Calculated properties

single Cu adatom on a pseudomorphic Cu bilayer on the Ru(0001) surface; transition-state theory on PBEsol with r2SCAN+rVV10's prefactor (remark: not checked against measurements; the added element's arrangement is assumed; only a scale, as the barrier is under 3 kT); single-path hopping rate in the most favourable direction at 25 °C: 4.8e+11 s⁻¹; single-path hopping rate in the most favourable direction at 100 °C: 6.6e+11 s⁻¹; single-path hopping rate in the most favourable direction at 250 °C: 9.4e+11 s⁻¹; single-path hopping rate in the most favourable direction at 400 °C: 1.1e+12 s⁻¹
a single Cu adatom on Cu(100) with Ag in a quarter of its top layer; transition-state theory on r2SCAN+rVV10 (remark: not checked against measurements; the added element's arrangement is assumed); single-path hopping rate in the most favourable direction at 25 °C: 63 s⁻¹; single-path hopping rate in the most favourable direction at 100 °C: 9800 s⁻¹; single-path hopping rate in the most favourable direction at 250 °C: 3.1e+06 s⁻¹; single-path hopping rate in the most favourable direction at 400 °C: 7.6e+07 s⁻¹